When the (100) facet of cubic W3Mo [#225] (top layer WMo, then 2 W and, on the other side, top layer 2 W, then WMo) is calculated with DFT (r2SCAN), the mean E_surf is 4.19 J m⁻² and the mean surface stress (f_xx + f_yy)/2 (tension positive) is 2.6 N/m.
We ran r2SCAN with HSE06 band edges on an O-site vacancy in tetragonal La2Ti2O5S2 [#139] (Wyckoff position 8g (0, 0.5, 0.09)) (remark: further charges may be stable; By its imaginary polar vibration the perfect crystal would distort at 0 K, and these numbers are for the undistorted form) and found that its full width at half maximum of the emission band at room temperature for hole capture at charge +1 is 0.54 eV.
We ran r2SCAN with HSE06 band edges on a native O interstitial in delafossite copper indium oxide and found that its zero-phonon line for electron capture in charge state +1 is 1.03 eV, its E_rel (e⁻ capture at q = +1) is 0.19 eV, its luminescence band maximum for radiative capture of an electron by the defect with charge +1 is 0.84 eV and its luminescence band width at room temperature for capture of an electron by the defect with charge +1 is 0.23 eV.
We ran r2SCAN with HSE06 band edges on Cl on O's site in yavapaiite-type BaGe(PO4)2 [C2/m] (site 4i at 0.32 0 0.88, in the growth that favours it most) and found that its formation energy with the Fermi level at midgap is 1.54 eV.
When a substitutionally disordered alloy of V0.5Ti0.5N [#225] is calculated with DFT (r2SCAN), the mean abs. μ_spin in V spheres is 1.26 Bohr magnetons and the mean abs. μ_spin in Ti spheres is 0.07 Bohr magnetons.
When orthorhombic Sr2Cu3O5 [#71] is calculated with DFT (r2SCAN), the NN Cu–O separation is 1.93 Å and the NN Sr–O separation is 2.59 Å.
We ran hybrid DFT (HSE06) on the Ge-Si pair (Ge_Si–Si_N) in beta-trisilicon tetranitride (remark: some electrons of Ge_Si–Si_N(-3) may be the host's own; Ge_Si–Si_N can rearrange into a lower defect) and found that its E_bind (Fermi level at the conduction band minimum, positive means attraction) is 1.03 eV.
When the (001) facet of orthorhombic CuBi [#51] (top layer Bi, then Bi and Cu) is calculated with r2SCAN+rVV10, the work function Φ is 3.93 eV.
When the (100) facet of L12 TiPd3 (top layer TiPd, then 2 Pd and, on the other side, top layer 2 Pd, then TiPd) is calculated with DFT (r2SCAN), the mean E_surf is 2.05 J m⁻² and the mean surface stress (f_xx + f_yy)/2 (tension positive) is 2.1 N/m.
When a Si-on-B substitution in orthorhombic lithium orthothioborate [#62] is calculated with hybrid DFT (HSE06), the (+/0) CTL above the VBM is 2.02 eV, the (+/0) CTL below the CBM is 2.12 eV, the (0/-) CTL above the VBM is 2.79 eV and the (0/-) CTL below the CBM is 1.34 eV.
When the (001) surface of marcasite-type RuSb2 [Pnnm] (ending in half a plane of RuSb2 over RuSb2, from the bulk band edges) is calculated with DFT (r2SCAN), the VBM depth below vacuum is 4.46 eV.
We ran DFT (r2SCAN) on the N-Te pair (N_P–Te_P) in gallium monophosphide and found that its metastable (+/0) CTL above the VBM is 1.60 eV.